monoclinic AgIrS<sub>2</sub> (space group #11)
functional: HSE06 with spin–orbit coupling
carrier concentration n = p in the undoped material at 900 K: 3.4e+15 cm^-3